formula, system, functional, remark, result
water-solvated [Ta(C2H3O2)2(OH)3] complex, "distorted pentagonal bipyramidal, singlet, ligand bound by 4 carboxyl O; ligand, in any protonation state: acetate", B3LYP-D4/C-PCM with no outer waters, -, smallest bond length r(Ta–O) to a ligand carboxyl group 2.183 Å; greatest interatomic distance between tantalum and a carboxyl oxygen bonded to it 2.247 Å; shortest Ta–O(hydroxide) distance 1.922 Å; length of the longest tantalum–hydroxide bond 1.928 Å
gaseous CH2(SiH3)2, "name: 1,3-disilapropane", r2SCAN-D4//ωB97X-D3(BJ), this method's mean absolute error is over its lab check's limit, vertical ionization potential 10.60 eV